Calculated properties

Formula; Symmetry; Theory; Result
MgNbRh2; Fm-3m; DFT-r2SCAN; "unscreened Drude plasma frequency ħω_p 3.58 eV; ħω of the lowest plasmon 13.11 eV; solar absorptance α_s (opaque) 45 %; VLT (10 nm film) 24 %; average interband ε₂ between 800 and 2500 nm 42"
Ca8CuAg2; Cm; DFT-r2SCAN; "3d-projected electron count per Cu site in the occupied bands 9.9; occupied Cu 3d band center relative to the Fermi level -2.90 eV; 4d-projected electron count per Ag site in the occupied bands 9.9; occupied Ag 4d band center relative to the Fermi level -5.11 eV"
La7ZnP2; Pmc21; r2SCAN+rVV10; "distance between the nearest lanthanum and phosphorus atoms 2.97 Å; distance between the nearest lanthanum and zinc atoms 3.23 Å"
TlBa2LaCu2O7; Pmm2; r2SCAN shifted to the HSE06 gap; "n(0) 2.33; ε_inf 5.41; real refractive index (589 nm) 2.55; long-wavelength birefringence 0.171; double refraction for 589 nm light 0.334; lowest photon energy with direct absorption coefficient α_dir ≥ 1 μm⁻¹ 2.66 eV"